DFT results

formula & space group & case & method & remark & result & expt. \\
\hline
Ti6Ru6OsAl & C2/m & (20-1) surface & r²SCAN & - & surface energy 2.93 J/m2 & - \\
monoclinic LiVO$_2$ & C2/m & - & r²SCAN+U & - & theoretical least direct gap 1.46 eV & - \\
Bi2OF4 & Cmcm & - & r²SCAN & - & volume 14.8 Å³/atom & - \\
monoclinic MgZn$_3$O$_4$ & Cm & - & HSE & - & formation energy -1.84 eV/atom & - \\
tetragonal GeSe$_2$ & P4$_2$/nmc & - & HSE06+D3 & - & theoretical least direct gap 1.25 eV; theoretical band gap with spin-orbit coupling 1.12 eV; density 5.21 g/cm³; energy above competing phases 20 meV/atom & GeSe2 (P21/c): band gap 2.5 eV (crystalline); GeSe2 (amorphous): optical gap 2.2 eV (optical absorption), density 4.22 g/cm³ \\
monoclinic V$_8$C$_3$O & P2 & - & r²SCAN & - & magnetic moment 0.00 μB/atom & - \\
hexagonal InAlO$_3$ & P6$_3$/mmc & - & r²SCANh & - & magnetic moment 0.00 μB/atom & - \\
ScTi5N3 & Pmn21 & (100) surface & r²SCAN & - & surface energy 2.54 J/m2 & - \\
rhombohedral ZrTaN$_2$ & R$\bar{3}$m & - & r²SCAN & - & formation energy -1.48 eV/atom & - \\
tetragonal Tl$_2$Zn$_5$Te$_6$ & P$\bar{4}$m2 & - & r²SCAN+rVV10 & - & magnetic moment 0.00 μB/atom & - \\
trigonal Ru$_2$Ir$_3$Pt$_2$B$_5$ & P3m1 & (0001) slab, slab: large & RPBE & - & adsorption energy of OH by RPBE 0.27 eV; adsorption energy of OOH by RPBE 3.55 eV; adsorption energy of OH less that of OOH by RPBE -3.29 eV & - \\
monoclinic Ga$_{33}$O$_{47}$ & Pm & face: (2 1 0) & r²SCAN, with faces that a learned potential relaxed and DFT didn't & - & formation energy of a 5 nm particle, from slabs that a learned potential relaxed and DFT didn't -1.916 eV per atom & - \\
orthorhombic HgV$_2$O$_6$ & Pbca & - & HSE & - & theoretical band gap 3.41 eV & - \\
orthorhombic Cs$_2$TiTe$_3$ & Cmcm & - & r²SCAN+rVV10 & - & density 4.63 g/cm³; energy above competing phases -26 meV/atom; cohesive energy 3.48 eV/atom & - \\
perovskite YTiO3 & Pnma & - & r²SCAN & - & formation energy -3.53 eV/atom & - \\
orthorhombic Ba$_4$Zn$_5$As$_4$O$_3$ & C222$_1$ & (010) slab & r²SCAN+rVV10 & may be polar & surface energy 0.87 J/m2 & - \\
Ruddlesden-Popper Sr$_2$TiO$_4$ & - & - & the study of doping limits (r²SCAN, against HSE06's band edges) & - & p-type doping limit above the valence-band top 0.93 eV; n-type doping limit below the conduction-band bottom -1.49 eV & - \\
monoclinic LaWO$_4$Cl & P2$_1$/c & - & r²SCAN & - & bulk modulus 21 GPa & - \\
Cs2Ba2TiNb2O10 & Amm2 & - & r²SCAN & - & density 5.83 g/cm³; energy above competing phases -1 meV/atom; cohesive energy 6.03 eV/atom & - \\
orthorhombic BaSnN$_2$ & P2$_1$2$_1$2$_1$ & - & HSE & - & theoretical band gap 2.62 eV & - \\
orthorhombic Pb$_2$InTe$_2$Br & Immm & - & r²SCAN+rVV10 & - & theoretical least direct gap 0.41 eV & - \\
cubic PbLu$_4$Se$_3$ & Pm$\bar{3}$m & - & r²SCAN+rVV10 & - & magnetic moment 0.00 μB/atom & - \\
trigonal NaLu$_2$AgO$_4$ & P$\bar{3}$m1 & (0001) slab, against: InP & HSE06, as a correction to r²SCAN+rVV10 & about 2.9 eV more on a face of like energy & ionisation energy by HSE06 2.66 eV; electron affinity by HSE06 -1.37 eV & - \\
rhombohedral MgPtSc$_8$Te$_8$ & R$\bar{3}$ & - & r²SCAN & - & volume 25.6 Å³/atom & - \\
cubic Cu$_3$ScO$_6$ & Ia$\bar{3}$ & - & r²SCAN+U & - & magnetic moment 0.00 μB/atom & - \\
trigonal ThAl$_4$C$_4$ & P$\bar{3}$m1 & - & r²SCAN & - & formation energy -0.25 eV/atom & - \\
monoclinic BaLaMgSbO$_6$ & Pc & vacancy on the oxygen sublattice & the study of a defect in HSE06 (with r²SCAN's lattice and size correction) & - & defect's donor level by HSE06, below the conduction-band bottom 2.37 eV; distance of the anion vacancy's deepest level from a band edge, by HSE06 2.37 eV & - \\
La3Ta3N8 & P21/c & (001) surface & r²SCAN & - & surface energy 1.24 J/m2 & - \\
ScNb5C6 & C2/m & - & r²SCAN & - & density 7.08 g/cm³; energy above competing phases -6 meV/atom; cohesive energy 7.54 eV/atom; states at Fermi level 0.29 per eV per atom & - \\
orthorhombic Cu$_4$TeSe$_5$ & Pmmn & - & r²SCAN & - & magnetic moment 0.00 μB/atom & - \\
triclinic (AsH$_3$)(H$_2$S)$_3$(As$_4$S$_4$)$_4$ & P1 & - & HSE & - & theoretical band gap 2.74 eV & - \\
trigonal Sr$_6$Ru$_3$O$_{14}$ & P3 & - & HSE & - & theoretical least direct gap 0.86 eV & - \\